Simulation summary

formula, space group, method, wavenumber of the lowest-lying optical phonon at the Brillouin zone centre (negative if imaginary) [cm^-1]
Ca₂BiF, P2₁/c, PBEsol, 35.69
SrLaGa₂, P2₁/m, MACE-MPA-0 (machine-learned potential), 52.64
Co3Cu4, I4mm, PET-OMat-S (machine-learned potential), 80.48
Au₂Ga₂Sb, P6₃/mmc, PET-OMat-S (machine-learned potential), 22.42